## rs-MgO (16-f.u. supercell, 8 Mg replaced with Be), one special quasirandom structure, stress-free geometry, space group P1, pseudocubic a ≤ b ≤ c, mechanically clamped single domain at 0 K
r2SCAN+rVV10 with PBEsol's Born charges and ε∞ results
remark: this method missed its lab check; the rock-salt cell is probably only metastable; the rock-salt cell is far from its ideal form; r2SCAN+rVV10 misses the rise in permittivity seen in real (Be,Mg)O films
lowest principal static k-value: 8.05
max. principal static k-value: 9.72

## hexagonal NbB$_{2}$ [P6/mmm], added Fe atom, on a B site, having kicked out the B atom
r²SCAN results
Fe site moment, m(Fe): 0 μ_B
Ω$_{rel}$: 16.6 Å³
closest Fe-B contact: 1.91 Å

## aqueous F⁻ attack on the Si-H bond of Si(SiH$_{3}$)$_{2}$(OH)-H, a cluster model of silicon, in the presence of NH$_{4}$⁺, associative mechanism, 3 additional explicit waters, preformed etchant complex at 1 mol/L
DLPNO-CCSD(T)/CBS//B3LYP-D4 plus ωB97M-V/SMD solvation results
remark: this method missed its lab check
complexation free energy at 25 °C (reactant complex minus separated reactants): 21.8 kJ/mol
Gibbs energy of activation Δ‡G for TS1 measured from the isolated reactants (formation of the Si-F bond, 25 °C): 44.9 kJ/mol
G(adduct intermediate) − G(separated reactants) at 25 °C: 40.5 kJ/mol
Gibbs free energy of TS2 (Si–H bond cleavage with H transfer) relative to the separated reactants at 25 °C: 79.0 kJ/mol
Gibbs free energy change from the separated reactants to the product complex at 25 °C: -49.8 kJ/mol

## h-BN [P6$_{3}$/mmc], C$_{B}$-V$_{N}$ pair, at the measured lattice, charge 0, Cs symmetry, atom: the defect's C, with 2 N as neighbours
r²SCAN results
Einstein frequency along the stiffest axis (all other atoms fixed): 968 cm⁻¹
Einstein wavenumber along the intermediate principal axis (all other atoms fixed): 867 cm⁻¹
Einstein wavenumber along the softest principal axis (all other atoms fixed): 501 cm⁻¹

## amorphous oxide of In and Zn in the atomic ratio 1:5, O atom (bonded to 4 Zn; 2.82 Å from the defect) at an O vacancy holding one H (charge -1; as H on metal; the missing O was bonded to 1 In and 3 Zn; nearest metals Zn at 1.6 Å, Zn at 1.9 Å, In at 2.1 Å, Zn at 2.5 Å and Zn at 3.1 Å)
LAK on r2SCAN geometries results
remark: such values missed their lab check; a learned potential made the glass; it may ionize in a larger cell; metals trap two of the electrons, and in HSE06 such forms are almost never as stable as charge +1
NQCC C_Q for ¹⁷O: 1.79 MHz

## ferroelectric orthorhombic HfO$_{2}$, Al$_{Hf}$-N$_{O}$ pair, charge -1, spin 1/2, on the O site with 3 Hf at a mean 2.10 Å, about C1 symmetry, nucleus: Hf with 6 O at 2.02 to 2.31 Å and 1 N at 2.22 Å, 2.22 Å from the atom with the most spin, mean of 2 alike
HSE06 results
remark: the electron may be partly the host's own
Voronoi spin population of the atom: -0.005 electrons
s contribution to the site's PAW-sphere spin magnetisation: -0.001 electrons
d contribution to the site's PAW-sphere spin magnetisation: -0.007 electrons

## α-cristobalite SiO$_{2}$(101) surface with 4.9 single silanol groups per nm², band of the bend of OH bonded to Al (mixed with the symmetric Al-O stretch of OH bonded to Al; skeletal bend at Al bonded to four O; the higher in wavenumber of 2 such; one mode per cell) at the reacting site before the step Al-O-H* + HfCl4 → Al-O-HfCl3* + HCl (earlier: AlMe3 monomer binds at O-H and loses Me as CH4, then H2O replaces the grafted group's Me with OH, releasing CH4 (twice)), cell covering 1.6 square nanometres
GGA-PBEsol results
remark: such values missed their lab check in r2SCAN+rVV10; less sure, as it couples to atoms that were held
ω$_{harm}$: 791 cm⁻¹

## Si-O bond breaking by HF$_{2}$⁻(aq) in SiO$_{2}$ modeled as a SiF$_{3}$-OSi(OH)$_{3}$ cluster, associative pathway, 2 additional explicit waters, etchant concentration 1 mol/L
LC-ωPBE-D3(BJ)/SMD//B3LYP-D4 results
remark: this method missed its lab check
complexation free energy at 25 °C (reactant complex minus separated reactants): 2.1 kJ/mol
relative free energy ΔG of the adduct IM1 at 25 °C (separated reactants taken as zero): -27.7 kJ/mol
ΔG$_{TS2}$ (Si-F bond forming + H transfer, T = 25 °C, relative to the free reactants): 3.9 kJ/mol
G(INT2, adduct) − G(separated reactants) at 25 °C: -18.1 kJ/mol
Gibbs free energy change for forming the third intermediate (adduct) from the isolated reactants at 25 °C: -36.4 kJ/mol
Gibbs free energy of the fourth transition state (Si-O bond cleavage) relative to the separated reactants at 25 °C: -16.0 kJ/mol

## free-standing (111) slab of monoclinic (P21/c) ZrO$_{2}$ with 6 cation layers, clean surfaces, 1 substitutional Al_Zr and 1 H interstitial in a 49 Å² lateral cell, dopants in the outermost cation layer
one-shot HSE06 on r2SCAN+rVV10 orbitals and geometries results
remark: not checked against measurements; includes a lasting rearrangement of the host; the k-mesh can miss a band edge
ionization potential (IP) at the face nearest the dopants: 7.46 eV
ionization energy (IE) on the side opposite the dopants: 7.86 eV
E$_{vac}$ − E$_{CBM}$ at the surface near the dopants: 2.05 eV
electron affinity of the far surface: 2.45 eV
computed VBM–CBM gap (counting any surface states): 5.41 eV

## solid Fe(C10H12O)(CO)3 (C10H12O has SMILES CC(=O)C=CC1=CCCC=C1), P21/c phase, molecular solid, 4 formula units in each primitive cell
r2SCAN-D4//rev-vdW-DF2 results
remark: the same calculation in rev-vdW-DF2 missed its lab check on differences between like compounds; melting and decomposition are ignored; this method overstates metal-organics' vapor pressures, on average over tenfold
log10 of the vapor pressure in Pa at 25 °C: -1.1
log10 of the vapor pressure in Pa at 75 °C: 1.5
log10 of the vapor pressure in Pa at 125 °C: 3.5
log10 of the vapor pressure in Pa at 175 °C: 5.0
sublimation temperature at 1 Torr vapor pressure: 363 K

## the aqueous conversion of [Ce(C7H5O2)(H2O)7]²⁺ (capped square antiprismatic, doublet, ligand bound by 2 carboxyl O) to [Ce(C7H5O2)(H2O)8]²⁺ (tricapped trigonal prismatic, doublet, ligand bound by 1 carboxyl O), balanced by liquid water; ligand, in any protonation state: benzoate
ωB97M-V/SMD//B3LYP-D4 with no outer waters results
remark: not checked against measurements
standard Gibbs energy change (ΔG°, 25 °C): 6.7 kJ/mol

## alpha-Al$_{2}$O$_{3}$ [R$\bar{3}$c], F$_{O}$-Zr$_{Al}$ pair, most stable configuration of each charge state
HSE06 results
remark: the spin is unsure; not checked against measurements
relaxation volume in charge state 0: 16.8 Å³
slope of the defect formation energy versus biaxial strain in the (001) plane (tensile positive) for charge state 0: -287 meV/%
strain derivative of the defect formation energy for uniaxial stress along [100] (tensile strain positive), charge state 0, minimum over defect orientations: -194 meV/%
rate of change of the formation energy with uniaxial-stress tensile strain along [100], q = 0, highest value over orientations: -54 meV/%

## Co diffusion along the coincidence interface of Cu(111) with two sheets of 2H-MoS2, matched at 19:12 surface cells, rotated by 6.6°, MoS2 strained by -0.2% and -0.2%
rev-vdW-DF2 results
remark: the same calculation in r2SCAN missed its lab check; an idealized interface
E$_{segr}$ vs the solute in its ground-state site in bulk Cu (<0 = bound): -0.15 eV

## the first intermediate in the aqueous cleavage of the In-O bond of In(OH)2(H2O)-OIn(OH)2(H2O) (a cluster model of In2O3) by NH2OH (by its O), 3 further explicit waters, etchant at 1 mol/L, a path on which the metal first binds the new group; at this point: with the bond whole and a new group other than water on the metal
ωB97M-V/SMD//B3LYP-D4 results
Wiberg bond index of the newly formed In–N bond: 0.30

## amorphous Ga-Zn oxide (Ga:Zn = 1:2), O atom (bonded to 2 Ga and 2 Zn; 3.32 Å from the defect) at interstitial H (charge -1; as a hydroxyl; nearest metals Ga at 2.3 Å, Zn at 2.4 Å, Ga at 2.6 Å, Ga at 2.7 Å and Zn at 2.8 Å)
r²SCAN results
remark: such values missed their lab check; a learned potential made the glass; it may ionize in a larger cell; metals trap two of the electrons, and in HSE06 such forms are almost never as stable as charge +1
NQCC C_Q for ¹⁷O: -2.27 MHz
quadrupolar asymmetry parameter η$_{Q}$: 0.82

## N_O substitutional defect near the Al$_{2}$O$_{3}$/GaN(0001) interface, amorphous Al$_{2}$O$_{3}$ on GaN(000$\bar{1}$) (N face), interface no. 2, 1.8 Å from the interface into the Al$_{2}$O$_{3}$, site with 3 Al nearest neighbours
HSE06 results
remark: one site in one model
net spin polarization N↑ − N↓ in charge state 0: 1 μ_B
d$_{min}$ of the N atom (bond to Al, q = 0): 1.904 Å
IAO atomic charge of N for the defect in charge state 0: -0.74 e
Hirshfeld spin moment of the N atom carrying the most spin, charge state 0: 0.76 μ_B